Simulation summary

| Compound | Case | Method | Remark | log10[uptake rate on Ru(0001) / uptake rate on SiOCH] at 150 °C |
|---|---|---|---|---|
| bare Ru(0001) versus methylated amorphous SiO2 (a model of SiOCH), with 2.8 Si-CH3 and 1.4 OH per nm² | initial uptake of tricarbonyl(trimethylenemethane)ruthenium after the inhibitor trimethoxy(propyl)silane (100 Pa; a layer with a one-molecule gap in each cell wherever it stays), precursor at 10 Pa | transition-state theory on rev-vdW-DF2//r2SCAN+rVV10 (no better than guessing on published processes) | this method missed its lab check on sticking probabilities; first steps on ideal surfaces, not a film's selectivity; one patch of a glass that a learned potential made; the slab may have a lower form; this approach missed its lab check on selectivity; uptake on Ru(0001) may be too high; uptake on SiOCH may be too low | 11.3 |